Calculated properties

r²SCAN gives Pt2In3 [P-3m1] a shear modulus of 32 GPa and a Young's modulus of 89 GPa.